DFT results

According to HSE06, Al3GaMg2O8 (Cm, #8) has an average distance between Al and its 6 nearest neighbours of 1.921 Å and an average distance between Ga and its 6 nearest neighbours of 1.982 Å.